DFT results

With r²SCAN, we obtain for Pd3Sr2 (Cmce) an unscreened free-electron (Drude) plasma energy of 2.93 eV, a smallest principal value of unscreened ħω_p of 2.59 eV, a lowest bulk plasmon energy of 7.87 eV, a solar absorptance α_s (opaque) of 50 %, a light transmittance τ_v of a 10 nm layer of 35 % and a width of the hyperbolic frequency range of 0.00 eV.
With r²SCAN, we obtain for TiCuZn (P-62m) an unscreened free-electron (Drude) plasma energy of 2.83 eV, a smallest principal value of unscreened ħω_p of 1.80 eV, a lowest bulk plasmon energy of 14.71 eV, a −ε_1/ε_2 at 633 nm of 0.17, a solar absorptance α_s (opaque) of 40 % and a light transmittance τ_v of a 10 nm layer of 22 %.
With r²SCAN, we obtain for Na2HfReO6 (I4/m) an unscreened free-electron (Drude) plasma energy of 3.37 eV, a smallest principal value of unscreened ħω_p of 3.29 eV, a lowest bulk plasmon energy of 1.53 eV, a width of the transparency window above the plasmon of 1.64 eV, a solar absorptance α_s (opaque) of 62 % and a light transmittance τ_v of a 10 nm layer of 97 %.
With r²SCAN, we obtain for Ag6MgSb (P4/mmm) an unscreened free-electron (Drude) plasma energy of 6.24 eV, a smallest principal value of unscreened ħω_p of 6.18 eV, a lowest bulk plasmon energy of 8.88 eV, a −ε_1/ε_2 at 633 nm of 0.91, a solar absorptance α_s (opaque) of 27 % and a light transmittance τ_v of a 10 nm layer of 29 %.